compound; space group; method; volume [Å³ per atom]
BaAl2ZrO6; R32, #155; DFT-PBEsol; 10.7